Simulation summary

ordered Ga₀.₅Al₀.₅BAs₂ (Amm2, No. 38) was studied in r2SCAN meta-GGA, where its hole mass (harmonic mean over directions) equals 0.194 m_e.
Within BEEF-vdW, LiZnSO₄F (C2/c, No. 15) is found to have a hole mass (harmonic mean over directions) of 1.664 m_e.
Within r2SCAN+D3(BJ), MgLi₄P₂ (P4₂/mnm, No. 136) is found to have a hole mass (harmonic mean over directions) of 0.438 m_e.
Within HLE16, NaH₂I (Pmmn, No. 59) (remark: doubtful) is found to have a hole mass (harmonic mean over directions) of 2.034 m_e.
ordered K₀.₅Na₀.₅NbO₃ (R3m, No. 160) was studied in r2SCAN meta-GGA (remark: doubtful), where its hole mass (harmonic mean over directions) equals 1.617 m_e.
CaCdO₂ (R-3m, No. 166) was studied in DFT-LDA, where its hole mass (harmonic mean over directions) equals 0.742 m_e.
Within r2SCAN meta-GGA, Cd₃HgZn₃Se₇ (R3m, No. 160) is found to have a hole mass (harmonic mean over directions) of 0.256 m_e.
Within r2SCAN+rVV10, Pb4GeS4Se (R3m) is found to have a hole mass (harmonic mean over directions) of 0.133 m_e.
In₃Al₃P₅As (P3m1, No. 156) was studied in DFT-LDA, where its hole mass (harmonic mean over directions) equals 0.241 m_e.
Within DFT (PBEsol), ordered PbZn₂S₂.₅Se₀.₅ (R3m, No. 160) is found to have a hole mass (harmonic mean over directions) of 0.504 m_e.
Within r2SCAN meta-GGA, Mg₃Zn₃GeO₈ (C2/m, No. 12) (remark: doubtful) is found to have a hole mass (harmonic mean over directions) of 0.858 m_e.
CdSiSb2 (I-42d) was studied in TPSS (remark: doubtful: the gap is so narrow that the bands may be inverted), where its hole mass (harmonic mean over directions) equals 0.047 m_e.
In2Te5(I) (Cc) was studied in rVV10 (remark: doubtful), where its hole mass (harmonic mean over directions) equals 0.935 m_e.
Sr₂CaSbBr₃ (P4/mmm, No. 123) was studied in r2SCAN meta-GGA, where its hole mass (harmonic mean over directions) equals 0.360 m_e.
Within r2SCAN+rVV10, Sn₂Pb₃Se₂Te₃ (R3m, No. 160) (remark: doubtful) is found to have a hole mass (harmonic mean over directions) of 0.097 m_e.
Sr₃CaSO₃ (Pm-3m, No. 221) was studied in r2SCAN meta-GGA, where its hole mass (harmonic mean over directions) equals 0.824 m_e and its highest zone-centre vibration of the computed cell equals 360.6 cm⁻¹.
Within OFR2, ordered Mg₀.₄Cd₀.₄Hg₀.₂Te (Imm2, No. 44) is found to have a hole mass (harmonic mean over directions) of 0.281 m_e.
GaGeIO₆ (P312, No. 149) was studied in DFT (PBEsol), where its hole mass (harmonic mean over directions) equals 0.519 m_e, its shear modulus (Hill average) equals 43.90 GPa, its Young's modulus (Hill average) equals 116.0 GPa, its elastic constant C11 equals 223.3 GPa and its elastic constant C12 equals 125.9 GPa.
Within r2SCAN meta-GGA, KSrBiBr₆ (P312, No. 149) (remark: doubtful) is found to have a hole mass (harmonic mean over directions) of 4.006 m_e.
ordered CdGeAs₁.₅P₀.₅ (C2, No. 5) was studied in r2SCAN meta-GGA, where its hole mass (harmonic mean over directions) equals 0.073 m_e, its highest zone-centre vibration of the computed cell equals 353.9 cm⁻¹ and its energy of mixing from CdGeP2 and CdGeAs2 in the I-42d structure equals 2.528 meV/atom.
Within r2SCAN+D3(BJ), KMg2BO3Br2 (R32) is found to have a hole mass (harmonic mean over directions) of 2.275 m_e.
NaPS₂ (Cc, No. 9) was studied in r2SCAN meta-GGA, where its hole mass (harmonic mean over directions) equals 1.129 m_e and its highest zone-centre vibration of the computed cell equals 533.0 cm⁻¹.
Within DFT-LDA, B₄PAsSb₂ (Amm2, No. 38) is found to have a hole mass (harmonic mean over directions) of 0.235 m_e.
Within r2SCAN meta-GGA, Rb₃AuC₄N₄ (R3c, No. 161) (remark: doubtful) is found to have a hole mass (harmonic mean over directions) of 8.005 m_e.